PBE+D3(BJ) run on In2PBr (space group No. 31), 2D sheet, 2 monolayers finished: cleaving energy = 0.21 J m⁻²
PBEsol run on rhombohedral graphite (carbon), 2D sheet, 2 monolayers (remark: doubtful: it includes the strain energy of another functional's geometry) finished: cleaving energy = 0.02 J m⁻²
rev-vdW-DF2 run on WMoSe4 (space group Pmmn), sheet, 1 layer finished: cleaving energy = 0.36 J m⁻²
vdW-DF-cx run on r-boron nitride (space group No. 160), 2D sheet, 2 monolayers finished: cleaving energy = 0.56 J m⁻²